Simulation summary

Mg2Zn3CdS2Se4 (P1) by PET-OMat-S+D3(BJ) (machine-learned potential) → bulk modulus 59 GPa
Au₅Si (P6̄2m) by r²SCAN → formation energy 0.14 eV per atom
InGa3Al4As8 (R3m) by PBEsol → calculated smallest direct gap 0.481 eV
Hf₂PdAl₃ (R3̄m) by HSE06 → lowest optical phonon at the zone centre (negative if imaginary) 111.2 cm⁻¹